Computed values

Q: What does r2SCAN+rVV10 give for NaScS2 in R-3m?
A: The mass per unit volume is 2.76 g/cm³, the decomposition energy (negative if stable) is -174 meV atom⁻¹ and the E_coh is 4.91 eV atom⁻¹.

Q: What does r²SCAN give for ZrNa2TeO6 in R3, no. 146?
A: The mass per unit volume is 4.54 g/cm³, the decomposition energy (negative if stable) is 41 meV atom⁻¹ and the E_coh is 4.92 eV atom⁻¹.

Task: estimate the r²SCAN result for Cu10Pt13Na10Cs2 in C2/m, no. 12.
Answer: mass per unit volume 9.14 g/cm³, decomposition energy (negative if stable) 51 meV atom⁻¹, E_coh 3.79 eV atom⁻¹ and DOS at the Fermi level 0.37 per eV per atom

Task: estimate the r²SCAN result for Mo3VSn3SbO16 in Pm, no. 6.
Answer: mass per unit volume 4.30 g/cm³ and E_coh 5.23 eV atom⁻¹

Q: What does r2SCAN+rVV10 give for La4Ba2O3N3 in P-3m1, no. 164?
A: The mass per unit volume is 6.75 g/cm³, the E_coh is 5.99 eV atom⁻¹ and the DOS at the Fermi level is 0.175 per eV per atom.

Q: What does r²SCAN give for AlIrSi in Pbca, no. 61?
A: The mass per unit volume is 9.18 g/cm³ and the E_coh is 5.94 eV atom⁻¹.

Task: estimate the HSE06 result for ThNd2O4Te in P4/mmm, no. 123.
Answer: mass per unit volume 7.96 g/cm³ and decomposition energy (negative if stable) 8 meV atom⁻¹

Task: estimate the r²SCAN result for KBa2SrRu2O9 in P63/mmc.
Answer: mass per unit volume 5.28 g/cm³, decomposition energy (negative if stable) 37 meV atom⁻¹, E_coh 5.03 eV atom⁻¹ and DOS at the Fermi level 0.34 per eV per atom

Task: estimate the r²SCAN result for Zn2Si5O12 in P1, no. 1.
Answer: mass per unit volume 3.05 g/cm³ and E_coh 5.86 eV atom⁻¹

Q: What does r²SCAN give for AlNa3K3O4F in P63mc, no. 186?
A: The mass per unit volume is 2.73 g/cm³ and the E_coh is 3.82 eV atom⁻¹.

Q: What does r²SCAN give for Ca8Sb4H2IBr in I422?
A: The mass per unit volume is 3.30 g/cm³ and the E_coh is 3.15 eV atom⁻¹.

Q: What does r2SCAN+rVV10 give for VLi3Se4 in P-43m, no. 215?
A: The mass per unit volume is 2.86 g/cm³, the decomposition energy (negative if stable) is 59 meV atom⁻¹ and the E_coh is 3.64 eV atom⁻¹.